Simulation summary

Formula	Symmetry	Functional	Result
V<sub>7</sub>Pt	Im-3m	PBEsol+DMFT	largest screened d-shell local moment in the paramagnetic phase 0.217 Bohr magnetons; maximum equal-time d-shell moment 1.912 Bohr magnetons; mass enhancement m*/m 1.300
Cu2CoGeSe4	I-42m	PBEsol+DMFT	largest screened d-shell local moment in the paramagnetic phase 2.732 Bohr magnetons; maximum equal-time d-shell moment 2.806 Bohr magnetons